Relaxed structures from a DFT study of the asymmetric 48.2° grain boundary (5 -7 1)/(-1 -1 1) (Σ15) in L12 Al3Li

They can include metastable forms and reference structures, such as a clean host or a free molecule. Learned potentials proposed many of the starting structures, and made any amorphous part.

A form of the boundary (204 Al and 68 Li atoms), relaxed in r2SCAN:
272
Lattice="9.8003 0 0.0005 4.9001 14.1455 -0.0013 1.9171 -6.9319 32.128" pbc="T T T"
Al 0 0 0
Al 4.9 0 0
Li 2.45 7.073 0
Al 7.35 7.073 0
Al 4.084 4.802 0.45
Li 8.983 4.806 0.457
Al 6.539 11.879 0.461
Al 11.434 11.88 0.473
Li 5.723 2.549 0.931
Al 10.62 2.543 0.924
Al 8.171 9.621 0.935
Al 13.067 9.623 0.939
Li 2.454 0.278 1.366
Al 7.355 0.279 1.39
Al 4.895 7.351 1.385
Al 9.799 7.356 1.377
Al 6.54 5.085 1.837
Al 11.435 5.086 1.81
Al 8.986 12.159 1.838
Li 13.891 12.156 1.846
Al 3.277 2.832 2.322
Al 8.171 2.826 2.336
Al 5.722 9.894 2.32
Li 10.617 9.906 2.342
Al 9.811 0.552 2.75
Al 4.907 0.565 2.763
Li 7.353 7.635 2.761
Al 12.244 7.635 2.759
Li 4.087 5.367 3.223
Al 8.984 5.368 3.237
Al 6.532 12.443 3.239
Al 11.428 12.432 3.265
Al 5.725 3.116 3.701
Li 10.634 3.11 3.68
Al 8.182 10.193 3.71
Al 13.076 10.185 3.719
Al 2.444 0.819 4.097
Li 7.358 0.821 4.135
Al 4.903 7.906 4.136
Al 9.791 7.913 4.147
Al 11.428 5.63 4.528
Al 6.54 5.642 4.586
Li 8.982 12.697 4.552
Al 13.908 12.701 4.581
Li 5.732 10.473 5.13
Al 3.263 3.422 5.15
Al 8.211 3.375 5.154
Al 10.628 10.478 5.195
Al 4.898 1.178 5.481
Al 9.794 1.153 5.47
Al 7.342 8.265 5.519
Li 12.25 8.251 5.496
Al 4.061 5.943 6.01
Al 1.572 -1.185 6.098
Al 6.494 -1.14 6.08
Li 8.945 5.881 6.051
Li 5.755 3.7 6.595
Al 10.636 3.653 6.601
Al 8.172 10.774 6.599
Al 13.086 10.773 6.58
Al 2.377 1.376 6.81
Al 7.291 1.383 6.846
Al 9.704 8.458 6.841
Al 4.869 8.474 6.859
Al 4.062 -0.766 7.112
Li 8.93 -0.777 7.11
Al 11.456 6.255 7.101
Al 6.5 6.338 7.201
Li 3.362 3.682 8.343
Li 5.79 10.805 8.339
Li 10.703 10.76 8.27
Li 8.28 3.666 8.373
Al 1.011 -0.629 9.036
Al 5.963 -0.64 9.037
Al 5.888 2.153 9.093
Al 10.788 2.166 9.106
Li 3.456 6.43 9.09
Al 8.35 6.438 9.147
Li 8.288 9.258 9.131
Al 13.165 9.272 9.056
Al 3.462 0.838 9.247
Al 8.384 0.808 9.237
Al 10.685 4.97 9.22
Al 10.784 7.88 9.199
Al 8.237 12.057 9.242
Al 5.871 4.931 9.302
Al 5.824 7.863 9.311
Al 13.193 12.027 9.251
Li 5.074 -2.064 11.401
Al 9.996 -2.024 11.422
Al 7.476 2.214 11.403
Al 9.91 3.577 11.431
Al 7.511 5.019 11.432
Al 12.381 4.991 11.417
Al 12.417 7.834 11.443
Al 2.599 -0.62 11.465
Al 7.502 -0.632 11.475
Al 5.096 0.754 11.453
Li 9.961 0.785 11.494
Al 2.566 2.229 11.45
Li 5.003 3.568 11.474
Al 5.025 6.404 11.478
Li 9.941 6.448 11.482
Al 7.493 7.856 11.464
Li 5.048 9.299 11.461
Al 9.952 9.271 11.453
Al 12.399 10.636 11.451
Al 7.502 10.68 11.46
Al 11.581 6.426 13.75
Al 9.127 10.68 13.748
Al 14.022 10.691 13.741
Li 1.782 -2.052 13.775
Al 6.682 -2.06 13.755
Al 4.235 -0.642 13.753
Al 9.138 -0.648 13.755
Li 6.689 0.785 13.767
Al 11.596 0.788 13.759
Al 4.223 2.182 13.765
Al 9.124 2.187 13.764
Al 6.667 3.609 13.75
Li 11.566 3.612 13.752
Al 4.216 5.015 13.77
Al 9.128 5.02 13.757
Li 6.678 6.432 13.755
Al 9.135 7.862 13.757
Al 14.021 7.85 13.765
Al 6.672 9.256 13.774
Li 11.575 9.251 13.775
Al 3.411 -2.058 16.063
Li 8.31 -2.055 16.057
Al 5.862 -0.636 16.067
Al 10.76 -0.638 16.066
Li 3.41 0.772 16.06
Al 8.314 0.776 16.069
Al 5.86 2.187 16.064
Al 10.76 2.19 16.068
Al 3.409 3.605 16.064
Li 8.309 3.605 16.064
Al 5.859 5.02 16.059
Al 10.758 5.023 16.063
Al 8.305 6.434 16.059
Li 13.209 6.438 16.067
Al 5.859 7.848 16.061
Al 10.757 7.846 16.06
Li 8.309 9.266 16.07
Al 13.208 9.268 16.064
Al 5.859 10.678 16.062
Al 10.76 10.678 16.062
Al 2.597 -3.48 18.386
Al 7.492 -3.47 18.379
Li 5.044 -2.041 18.352
Al 9.947 -2.046 18.353
Al 7.484 -0.652 18.37
Al 2.598 -0.64 18.362
Al 5.038 0.784 18.378
Li 9.941 0.778 18.372
Al 7.491 2.19 18.37
Al 12.403 2.195 18.357
Li 5.053 3.598 18.375
Al 9.952 3.601 18.377
Al 7.495 5.023 18.363
Al 12.396 5.028 18.363
Al 5.023 6.422 18.368
Li 9.93 6.425 18.36
Al 7.481 7.858 18.373
Al 12.384 7.852 18.374
Al 9.937 9.27 18.373
Li 14.837 9.262 18.352
Li 6.678 0.762 20.645
Al 11.593 0.806 20.65
Li 6.658 6.426 20.634
Al 9.117 -3.47 20.667
Al 4.22 -3.426 20.677
Al 6.667 -2.061 20.674
Li 11.571 -2.089 20.666
Al 4.202 -0.624 20.684
Al 9.126 -0.646 20.663
Al 4.238 2.219 20.71
Al 9.108 2.191 20.695
Al 6.709 3.633 20.696
Li 11.616 3.642 20.653
Al 9.143 4.996 20.724
Al 14.053 4.981 20.677
Al 11.523 6.456 20.674
Al 9.117 7.842 20.652
Al 14.02 7.83 20.662
Al 6.623 9.234 20.705
Li 11.545 9.274 20.727
Al 10.795 -0.652 22.816
Al 10.748 2.279 22.825
Al 3.426 -4.817 22.876
Al 8.382 -4.847 22.885
Al 5.835 -0.67 22.928
Al 5.934 2.24 22.907
Al 8.235 6.402 22.891
Al 13.157 6.372 22.881
Li 8.331 -2.048 22.996
Al 8.269 0.772 22.98
Li 13.163 0.78 23.037
Al 5.831 5.045 23.021
Al 10.731 5.057 23.035
Al 3.454 -2.062 23.071
Al 10.655 7.85 23.09
Al 15.608 7.839 23.091
Li 10.829 -3.595 23.788
Li 8.339 3.544 23.754
Li 13.257 3.529 23.784
Li 5.916 -3.55 23.857
Al 10.119 0.872 24.926
Al 5.163 0.955 25.026
Li 7.689 7.987 25.018
Al 12.557 7.976 25.015
Al 11.75 -1.264 25.268
Al 6.915 -1.248 25.286
Al 9.328 5.827 25.281
Al 14.242 5.834 25.318
Al 3.533 -3.563 25.547
Al 8.447 -3.564 25.528
Li 10.864 3.51 25.532
Al 5.983 3.557 25.526
Al 10.125 8.35 26.047
Al 15.047 8.396 26.029
Li 7.674 1.329 26.076
Al 12.558 1.268 26.117
Al 9.277 -1.055 26.608
Li 4.369 -1.041 26.631
Al 11.721 6.032 26.647
Al 6.825 6.057 26.657
Al 5.99 -3.268 26.932
Li 10.887 -3.263 26.997
Al 8.408 3.835 26.973
Al 13.356 3.788 26.977
Al 2.711 -5.491 27.546
Al 10.079 1.568 27.541
Li 7.637 -5.487 27.575
Al 5.191 1.58 27.599
Al 6.828 -0.703 27.981
Al 11.716 -0.696 27.991
Li 9.261 6.389 27.992
Al 14.175 6.391 28.03
Al 3.543 -2.975 28.408
Al 8.437 -2.983 28.417
Li 5.985 4.1 28.447
Al 10.893 4.095 28.426
Al 5.191 -5.222 28.862
Al 10.087 -5.233 28.888
Al 7.635 1.842 28.89
Li 12.532 1.844 28.904
Al 4.375 -0.425 29.368
Li 9.266 -0.425 29.366
Al 11.712 6.645 29.364
Al 6.808 6.658 29.378
Li 6.002 -2.696 29.785
Al 10.897 -2.684 29.807
Al 8.448 4.384 29.791
Al 13.342 4.378 29.805
Li 2.728 -4.946 30.281
Al 7.633 -4.949 30.289
Al 5.184 2.124 30.317
Al 10.079 2.125 30.291
Al 6.82 -0.146 30.75
Al 11.724 -0.141 30.742
Al 9.264 6.931 30.737
Li 14.165 6.932 30.761
Al 3.552 -2.413 31.188
Al 8.448 -2.41 31.192
Al 5.999 4.667 31.203
Li 10.896 4.661 31.196
Al 5.185 -4.67 31.654
Al 10.08 -4.668 31.666
Li 7.636 2.404 31.67
Al 12.535 2.408 31.677

A form of the boundary (204 Al and 68 Li atoms), relaxed in r2SCAN:
272
Lattice="9.8003 0 0.0059 4.9001 14.1455 -0.0007 2.0344 -6.8658 32.1519" pbc="T T T"
Al 0 0 0
Al 4.9 0 0
Li 2.45 7.073 0
Al 7.35 7.073 0
Al 4.086 4.8 0.451
Li 8.981 4.807 0.458
Al 6.54 11.878 0.454
Al 11.435 11.88 0.469
Li 5.72 2.548 0.936
Al 10.62 2.547 0.928
Al 8.172 9.62 0.933
Al 13.066 9.625 0.933
Li 2.455 0.281 1.371
Al 7.352 0.275 1.391
Al 4.893 7.352 1.386
Al 9.799 7.361 1.379
Al 6.534 5.081 1.839
Al 11.435 5.09 1.809
Al 8.991 12.16 1.832
Li 13.891 12.156 1.828
Al 3.277 2.834 2.327
Al 8.167 2.825 2.334
Al 5.718 9.897 2.318
Li 10.624 9.913 2.355
Al 4.909 0.567 2.768
Al 9.817 0.554 2.755
Li 7.347 7.635 2.756
Al 12.243 7.637 2.759
Li 4.083 5.365 3.224
Al 8.978 5.371 3.233
Al 6.545 12.44 3.234
Al 11.43 12.43 3.271
Al 5.72 3.108 3.719
Li 10.635 3.124 3.668
Al 8.179 10.197 3.71
Al 13.07 10.187 3.731
Al 2.451 0.822 4.111
Li 7.351 0.826 4.125
Al 4.898 7.903 4.132
Al 9.789 7.911 4.142
Al 11.424 5.636 4.53
Al 13.914 12.693 4.536
Al 6.534 5.641 4.586
Li 9.003 12.7 4.551
Al 8.212 3.371 5.147
Li 5.732 10.453 5.115
Al 3.261 3.423 5.165
Al 10.633 10.482 5.219
Al 4.885 1.177 5.523
Al 9.805 1.171 5.466
Li 12.242 8.248 5.495
Al 7.336 8.25 5.5
Al 1.619 -1.202 6.026
Al 4.055 5.947 6.001
Li 8.936 5.876 6.04
Al 6.486 -1.134 6.101
Li 5.771 3.708 6.618
Al 10.642 3.664 6.599
Al 8.167 10.742 6.63
Al 13.096 10.771 6.605
Al 2.373 1.362 6.84
Al 7.319 1.375 6.851
Al 9.675 8.441 6.859
Al 4.868 8.469 6.859
Al 4.049 -0.795 7.142
Al 8.995 -0.796 7.135
Al 11.438 6.268 7.106
Al 6.493 6.34 7.205
Li 3.395 3.706 8.346
Li 10.732 10.785 8.279
Li 8.356 3.655 8.402
Li 5.841 10.795 8.407
Li 3.57 6.489 9.021
Al 1.117 -0.595 9.059
Al 5.96 -0.565 9.066
Al 5.992 2.178 9.122
Al 10.845 2.198 9.123
Al 8.415 6.464 9.123
Al 13.209 9.311 9.077
Al 10.745 4.985 9.242
Al 10.841 7.907 9.21
Al 8.372 9.313 9.176
Li 3.507 0.833 9.273
Al 8.459 0.828 9.255
Al 5.961 4.938 9.31
Al 5.952 7.986 9.283
Al 8.304 12.056 9.294
Li 13.215 12.068 9.298
Li 5.163 -2.018 11.422
Al 10.047 -1.995 11.421
Al 7.547 2.249 11.436
Al 2.638 2.254 11.448
Al 12.457 5.029 11.414
Al 7.583 5.052 11.444
Al 12.479 7.859 11.449
Al 2.671 -0.595 11.501
Al 7.554 -0.615 11.463
Al 5.131 0.81 11.461
Li 10.031 0.801 11.497
Li 5.062 3.606 11.482
Al 9.979 3.606 11.454
Al 5.113 6.454 11.453
Li 10.013 6.466 11.496
Al 7.567 7.869 11.501
Li 5.089 9.333 11.466
Al 10.021 9.303 11.458
Al 7.548 10.704 11.497
Al 12.472 10.674 11.467
Li 1.836 -2.01 13.789
Al 6.742 -2.029 13.778
Al 4.298 -0.612 13.772
Al 9.197 -0.615 13.761
Li 6.745 0.802 13.76
Al 11.656 0.825 13.772
Al 4.29 2.214 13.785
Al 9.186 2.214 13.777
Al 6.734 3.632 13.76
Li 11.637 3.642 13.752
Al 4.286 5.042 13.772
Al 9.198 5.051 13.773
Li 6.741 6.45 13.777
Al 11.655 6.458 13.754
Al 9.205 7.888 13.773
Al 14.098 7.877 13.771
Al 6.739 9.283 13.785
Li 11.655 9.285 13.781
Al 9.19 10.709 13.753
Al 14.091 10.719 13.751
Al 3.471 -2.025 16.082
Li 8.376 -2.025 16.076
Al 5.925 -0.609 16.074
Al 10.826 -0.603 16.071
Li 3.475 0.807 16.082
Al 8.377 0.807 16.07
Al 5.927 2.218 16.073
Al 10.827 2.225 16.073
Al 3.477 3.636 16.074
Li 8.377 3.636 16.074
Al 5.927 5.047 16.076
Al 10.827 5.053 16.076
Al 8.377 6.464 16.079
Li 13.279 6.465 16.067
Al 5.928 7.874 16.078
Al 10.829 7.881 16.074
Li 8.378 9.296 16.073
Al 13.283 9.297 16.067
Al 5.927 10.708 16.074
Al 10.827 10.708 16.074
Al 2.663 -3.448 18.398
Al 7.564 -3.437 18.396
Li 5.099 -2.014 18.368
Al 10.015 -2.012 18.364
Al 2.656 -0.606 18.378
Al 7.549 -0.617 18.376
Al 5.099 0.813 18.395
Li 10.013 0.822 18.372
Al 7.556 2.221 18.375
Al 12.468 2.23 18.377
Li 5.118 3.63 18.397
Al 10.02 3.64 18.389
Al 7.568 5.057 18.372
Al 12.464 5.057 18.364
Al 5.098 6.446 18.376
Li 10.009 6.469 18.389
Al 7.557 7.886 18.388
Al 12.456 7.883 18.377
Al 10.012 9.301 18.371
Li 14.918 9.282 18.36
Al 9.187 -0.598 20.648
Al 14.083 7.866 20.648
Al 4.282 -3.403 20.682
Al 9.206 -3.433 20.652
Li 11.665 -2.061 20.682
Al 6.733 -2.032 20.691
Al 4.275 -0.588 20.7
Li 6.741 0.805 20.653
Al 11.641 0.817 20.696
Al 4.297 2.243 20.735
Al 9.171 2.22 20.705
Al 6.775 3.665 20.694
Li 11.692 3.666 20.667
Al 9.207 5.023 20.713
Al 14.116 5.017 20.701
Li 6.723 6.471 20.652
Al 11.623 6.461 20.687
Al 9.2 7.886 20.686
Al 6.707 9.266 20.728
Li 11.591 9.289 20.727
Al 10.794 2.333 22.838
Li 3.539 -4.797 22.851
Al 8.45 -4.785 22.855
Al 10.802 -0.715 22.865
Al 5.913 -0.636 22.939
Al 6.009 2.287 22.906
Al 8.295 6.443 22.894
Li 13.247 6.438 22.876
Al 8.382 -2.041 22.973
Al 8.339 0.807 23.026
Al 5.909 5.073 23.026
Al 10.762 5.094 23.027
Al 3.545 -2.04 23.072
Li 13.184 0.782 23.128
Al 10.794 7.836 23.083
Al 15.637 7.866 23.089
Li 10.913 -3.524 23.742
Li 8.398 3.617 23.746
Li 13.359 3.565 23.803
Li 6.022 -3.514 23.87
Al 10.261 0.931 24.944
Al 5.316 1.003 25.043
Al 7.759 8.067 25.014
Al 12.705 8.067 25.007
Al 7.079 -1.17 25.29
Al 11.886 -1.197 25.289
Al 9.435 5.897 25.298
Al 14.381 5.909 25.309
Al 3.658 -3.5 25.544
Al 8.587 -3.47 25.519
Li 10.983 3.563 25.531
Al 6.112 3.607 25.55
Al 10.268 8.405 26.048
Al 12.699 1.325 26.148
Li 7.818 1.396 26.108
Al 15.135 8.474 26.123
Al 9.418 -0.979 26.649
Al 11.869 6.095 26.626
Li 4.512 -0.977 26.654
Al 6.949 6.101 26.683
Al 6.121 -3.211 26.93
Li 11.022 -3.182 27.033
Al 13.493 3.848 26.984
Al 8.542 3.9 27.002
Al 2.84 -5.421 27.613
Li 7.751 -5.428 27.598
Al 5.33 1.635 27.619
Al 10.22 1.631 27.563
Al 6.965 -0.64 28.007
Al 11.856 -0.632 28.017
Li 9.403 6.445 28.024
Al 14.303 6.45 28.038
Al 3.684 -2.915 28.418
Al 8.575 -2.925 28.439
Al 11.034 4.163 28.429
Li 6.119 4.148 28.481
Al 5.324 -5.158 28.878
Al 10.209 -5.169 28.915
Al 7.776 1.901 28.915
Li 12.671 1.906 28.925
Al 4.511 -0.366 29.39
Li 9.407 -0.364 29.393
Al 6.937 6.717 29.394
Al 11.845 6.705 29.381
Li 6.13 -2.642 29.794
Al 11.036 -2.626 29.831
Al 8.587 4.446 29.814
Al 13.477 4.437 29.822
Li 2.863 -4.884 30.321
Al 7.763 -4.889 30.316
Al 5.319 2.182 30.339
Al 10.22 2.19 30.31
Al 6.955 -0.089 30.77
Al 11.861 -0.081 30.763
Al 9.402 6.997 30.758
Li 14.299 6.991 30.778
Al 3.688 -2.354 31.216
Al 8.582 -2.349 31.216
Al 6.134 4.724 31.221
Li 11.034 4.724 31.212
Al 5.319 -4.609 31.68
Al 10.214 -4.607 31.695
Li 7.773 2.465 31.691
Al 12.668 2.472 31.698

A form of the boundary (195 Al and 65 Li atoms), relaxed in r2SCAN:
260
Lattice="9.8003 0 -0.0058 4.9001 14.1455 0.0058 2.0335 5.6779 30.808" pbc="T T T"
Al 5.719 5.944 0.232
Li 10.624 5.945 0.235
Al 13.062 13.021 0.244
Al 8.156 13.021 0.253
Al 2.457 3.668 0.687
Li 7.356 3.665 0.671
Al 4.887 10.759 0.711
Al 9.781 10.754 0.714
Li 4.096 1.405 1.132
Al 8.995 1.401 1.123
Al 6.523 8.494 1.135
Al 11.433 8.487 1.154
Al 3.27 6.227 1.636
Al 8.176 6.23 1.628
Al 10.619 13.301 1.632
Li 5.717 13.31 1.672
Al 4.915 3.953 2.056
Al 9.806 3.958 2.05
Al 7.334 11.041 2.093
Li 12.235 11.04 2.086
Al 6.543 1.692 2.543
Li 8.97 8.777 2.534
Al 1.634 1.682 2.561
Al 4.063 8.778 2.554
Li 5.728 6.525 2.975
Al 10.616 6.519 3.006
Al 8.168 13.584 3.038
Al 13.069 13.583 3.01
Li 2.459 4.239 3.405
Al 7.344 4.211 3.393
Al 4.875 11.317 3.477
Al 9.785 11.318 3.462
Li 8.987 1.939 3.828
Al 4.114 1.948 3.857
Al 6.505 9.031 3.868
Al 11.42 9.044 3.906
Al 8.16 6.82 4.441
Li 10.635 13.864 4.432
Al 3.294 6.773 4.463
Al 5.719 13.879 4.536
Al 4.913 4.582 4.765
Al 9.79 4.566 4.754
Al 12.241 11.652 4.846
Li 7.328 11.671 4.87
Al 1.604 2.274 5.302
Al 8.933 9.355 5.291
Al 6.525 2.211 5.383
Li 4.011 9.267 5.403
Al 5.733 7.051 5.874
Li 10.632 7.101 5.888
Al 13.08 14.141 5.928
Al 8.209 14.225 5.939
Al 7.296 4.784 6.106
Al 2.366 4.779 6.15
Al 4.793 11.821 6.222
Al 9.774 11.894 6.195
Al 8.999 2.616 6.413
Al 4.069 2.673 6.449
Al 6.523 9.667 6.438
Al 11.332 9.722 6.528
Li 3.365 7.083 7.635
Li 8.258 7.135 7.589
Li 5.832 14.22 7.579
Li 10.82 14.22 7.683
Li 8.599 9.96 8.168
Li 1.088 2.809 8.434
Al 5.99 2.809 8.391
Al 5.922 5.625 8.44
Al 10.795 5.634 8.449
Al 3.484 9.912 8.406
Al 8.416 12.748 8.435
Al 8.403 4.284 8.523
Al 5.701 8.355 8.499
Al 13.297 12.745 8.467
Al 3.513 4.272 8.571
Li 5.968 11.309 8.579
Al 10.918 11.45 8.615
Al 8.422 15.475 8.612
Al 13.232 15.519 8.605
Al 10.864 8.353 8.701
Li 7.555 8.519 10.699
Al 2.659 2.818 10.794
Li 7.555 2.848 10.827
Al 5.108 4.238 10.81
Al 10.016 4.235 10.78
Li 2.635 5.685 10.786
Al 7.544 5.671 10.768
Al 9.958 7.032 10.84
Al 5.096 7.061 10.787
Al 12.51 8.516 10.804
Al 5.113 9.921 10.788
Al 9.986 9.947 10.77
Li 12.477 11.338 10.834
Al 7.574 11.353 10.764
Al 5.078 12.775 10.776
Al 9.985 12.81 10.793
Li 7.51 14.148 10.799
Al 12.418 14.139 10.802
Al 10.03 15.588 10.775
Al 14.892 15.555 10.771
Li 4.277 2.843 13.109
Al 9.186 2.831 13.09
Al 1.831 4.264 13.1
Al 6.741 4.269 13.101
Al 4.278 5.669 13.108
Li 9.176 5.655 13.129
Al 6.723 7.094 13.061
Al 11.618 7.099 13.086
Li 4.276 8.515 13.114
Al 9.169 8.505 13.093
Al 6.725 9.917 13.092
Al 11.614 9.916 13.078
Al 4.289 11.348 13.09
Li 9.168 11.344 13.098
Al 6.726 12.735 13.097
Al 11.614 12.745 13.112
Al 9.166 14.174 13.098
Li 14.072 14.16 13.087
Al 6.726 15.572 13.11
Al 11.626 15.581 13.113
Al 5.908 2.848 15.403
Li 10.808 2.848 15.397
Al 3.461 4.267 15.41
Al 8.359 4.256 15.407
Li 5.918 5.681 15.387
Al 10.819 5.68 15.403
Al 3.461 7.093 15.413
Al 8.361 7.09 15.409
Al 5.914 8.507 15.399
Li 10.812 8.51 15.389
Al 8.358 9.921 15.403
Al 13.258 9.921 15.397
Li 5.904 11.332 15.417
Al 10.801 11.335 15.407
Al 13.254 12.749 15.393
Al 8.354 12.752 15.396
Al 5.897 14.162 15.403
Li 10.797 14.161 15.419
Al 8.356 15.586 15.399
Al 13.255 15.576 15.396
Al 5.09 4.261 17.693
Al 9.99 4.271 17.696
Li 2.643 5.683 17.719
Al 7.55 5.668 17.707
Al 5.102 7.098 17.694
Al 9.99 7.107 17.709
Li 7.548 8.499 17.707
Al 12.427 8.495 17.715
Al 5.102 9.927 17.727
Al 9.99 9.925 17.714
Al 7.547 11.338 17.712
Li 12.44 11.327 17.692
Al 5.098 12.743 17.72
Al 9.993 12.748 17.744
Li 7.54 14.188 17.677
Al 12.438 14.173 17.697
Al 9.975 15.574 17.705
Al 14.885 15.578 17.706
Al 7.53 17.011 17.716
Li 12.439 16.999 17.696
Al 1.824 4.287 20.035
Al 6.686 4.254 20.031
Al 4.297 5.704 20.003
Li 9.206 5.694 20.007
Al 6.731 7.032 20.013
Al 11.638 7.067 20.03
Li 4.239 8.504 19.971
Al 9.142 8.49 20.042
Al 6.73 9.895 20.035
Al 11.603 9.922 20.017
Al 4.206 11.326 20.001
Al 6.758 12.81 19.965
Al 11.619 12.782 20.019
Al 9.171 14.172 20.038
Li 14.08 14.157 20.02
Al 6.699 15.608 20.026
Al 11.608 15.604 19.995
Li 9.161 16.994 19.979
Al 14.057 17.024 20.011
Li 9.161 11.324 20.106
Al 5.852 11.49 22.105
Al 3.484 4.323 22.201
Al 8.294 4.367 22.193
Al 5.798 8.392 22.19
Li 10.748 8.533 22.227
Al 13.203 15.57 22.235
Al 3.419 7.097 22.338
Al 11.015 11.487 22.307
Al 8.313 15.559 22.282
Al 8.299 7.094 22.371
Al 13.232 9.931 22.4
Al 5.921 14.209 22.357
Al 10.794 14.217 22.366
Al 10.725 17.033 22.414
Li 15.628 17.033 22.372
Li 8.117 9.882 22.638
Li 5.896 5.623 23.122
Li 10.883 5.622 23.226
Li 8.458 12.707 23.217
Li 13.35 12.759 23.171
Al 5.384 10.12 24.278
Al 10.192 10.175 24.368
Al 7.717 17.226 24.393
Al 12.647 17.17 24.357
Al 6.941 7.948 24.611
Al 11.923 8.021 24.584
Al 9.42 15.059 24.699
Al 14.349 15.063 24.655
Al 8.507 5.618 24.866
Al 3.635 5.701 24.878
Li 6.084 12.741 24.917
Al 10.982 12.791 24.932
Li 12.705 10.575 25.403
Al 10.191 17.631 25.423
Al 7.783 10.488 25.515
Al 15.111 17.568 25.504
Li 9.388 8.171 25.936
Al 4.475 8.19 25.96
Al 11.803 15.26 26.041
Al 6.926 15.276 26.052
Al 10.997 5.964 26.27
Al 13.422 13.069 26.342
Li 6.081 5.978 26.374
Al 8.556 13.022 26.364
Al 5.295 10.798 26.9
Al 10.211 10.811 26.938
Al 12.602 17.894 26.948
Li 7.728 17.903 26.978
Al 6.931 8.524 27.343
Al 11.84 8.525 27.329
Al 9.372 15.631 27.413
Li 14.257 15.603 27.4
Al 3.647 6.26 27.795
Al 8.548 6.259 27.768
Al 6.099 13.323 27.8
Li 10.988 13.317 27.831
Al 15.082 18.161 28.245
Li 7.746 11.065 28.272
Al 12.653 11.064 28.252
Al 10.173 18.15 28.263
Li 4.481 8.802 28.72
Al 9.381 8.801 28.712
Al 11.801 15.889 28.75
Al 6.91 15.884 28.755
Li 10.999 6.532 29.134
Al 6.097 6.541 29.174
Al 8.54 13.612 29.178
Al 13.446 13.616 29.17
Al 10.193 11.348 29.67
Al 5.283 11.356 29.652
Al 7.721 18.441 29.683
Li 12.62 18.437 29.674
Al 6.935 9.088 30.091
Al 11.829 9.083 30.094
Li 9.36 16.177 30.135
Al 14.259 16.175 30.119
Al 3.654 6.821 30.562
Al 8.559 6.822 30.553
Li 6.092 13.897 30.571
Al 10.997 13.898 30.574
